{"compound": "HfTiTaN₃", "space_group": "P3m1", "method": "r2SCAN", "electronic DOS in a window of about ±0.2 eV centered on the Fermi energy [states/eV per atom]": 0.360}